Calculated properties

Q: What does r²SCAN give for titanium(IV) oxide (TiO2) (P3_121)?
A: The shear elastic modulus is 10.6 GPa, the tensile modulus is 21.4 GPa, the Poisson's ratio (μ) is 0.01, the ρ is 2.46 g/cm3, the inverse volume compressibility is 7.3 GPa and the universal elastic anisotropy index is 3.4.
Experiment gives TiO2 (phase not stated) a shear modulus of 112 GPa and a bulk modulus of 214 GPa (adiabatic). Experiment gives TiO2 (rutile, P42/mnm) a Young's modulus of 290 GPa, a Poisson's ratio of 0.28 and a density of 4.1 g/cm³ (powder).

Task: estimate the r²SCAN+rVV10 result for ordered Rb0.5K0.5S (P-62m).
Answer: V_zz(Rb) -0.98 ×10²¹ V/m², quadrupole asymmetry parameter for rubidium 0.43, modulus of the rubidium nuclear quadrupole coupling e²Qq/h 3.16 MHz, highest nuclear quadrupole resonance frequency of rubidium 1.63 MHz, V_zz(K) -0.11 ×10²¹ V/m² and quadrupole asymmetry parameter for potassium 0.46

Task: estimate the r²SCAN result for SrPdCu2Ga (Imm2).
Answer: imaginary part of the interband dielectric function at 0.5 eV 61, imaginary part of the interband dielectric function at 0.75 eV 47, imaginary part of the interband dielectric function at 1 eV 42, imaginary part of the interband dielectric function at 1.25 eV 28, imaginary part of the interband dielectric function at 1.5 eV 15 and imaginary part of the interband dielectric function at 2 eV 11

Task: estimate the r²SCAN result for Gd3Ni6Al2 (Im-3m).
Answer: electronic density of states at the Fermi level N(E_F) 0.38 per eV per atom

Task: estimate the HSE06 result for Rb2Hg3Br8 (C2/m).
Answer: theoretical direct band gap 3.67 eV, theoretical E_gap with SO coupling 3.45 eV and theoretical minimum direct band gap with spin-orbit coupling 3.53 eV

Task: estimate the r²SCAN result for LaRhAl3 (I4mm).
Answer: worst-axis resistivity scaling figure of merit ρ_0 × λ 20.9 ×10⁻¹⁶ Ω m²

Task: estimate the r²SCAN result for CaFe3Si2 (P6_3/mmc).
Answer: total magnetic moment per atom 1.0 Bohr magnetons per atom

Task: estimate the r²SCAN result for ScNiZn3 (Pm-3m).
Answer: modulus of the nickel nuclear quadrupole coupling e²Qq/h 3.46 MHz and highest nuclear quadrupole resonance frequency of nickel 1.73 MHz

Task: estimate the r²SCAN result for Ag2CuIn (I-4m2).
Answer: average Bader volume of Ag 17.8 Å^3, average Bader volume of Cu 14.2 Å^3 and average Bader volume of In 17.8 Å^3

Q: What does r²SCAN give for chromium diphosphide (CrP2) (C2/m)?
A: The perceptual lightness L* is 74, the a* (CIELAB colour) is 0.00, the colour coordinate b* is -2 and the C*_ab is 2.

Q: What does r²SCAN give for Nb6SbTe (Pm-3)?
A: The reflectivity at 450 nm is 57 %, the reflectivity at 550 nm is 61 %, the reflectivity at 633 nm is 60 % and the reflectivity at 650 nm is 59 %.

Q: What does r²SCAN give for Cs5IrO6 (C2/m)?
A: The worst-axis resistivity scaling figure of merit ρ_0 × λ is 304 ×10⁻¹⁶ Ω m² and the charge-current spin polarization P_j is 100 %.

Q: What does r²SCAN+rVV10 give for La8GeAs3Se4 (R-3m)?
A: The average Bader volume of La is 23.3 Å^3, the average Bader volume of Ge is 35.7 Å^3, the average Bader volume of As is 35.0 Å^3 and the average Bader volume of Se is 34.2 Å^3.

Q: What does r²SCAN give for Ca5Au2In (I4/mcm)?
A: The reflectivity at 450 nm is 66 %, the reflectivity at 550 nm is 64 %, the reflectivity at 633 nm is 65 % and the reflectivity at 650 nm is 66 %.

Q: What does HSE06 give for CeAm2O6 (P-3m1)?
A: The theoretical band gap is 1.2 eV.

Task: estimate the r²SCAN result for ordered Zr0.5Ti0.5In (P4/mmm).
Answer: total magnetic moment per atom 0.3 Bohr magnetons per atom